HfTa2SiC4 (P3m1) by HSE06 → calculated E_gap 0.00 eV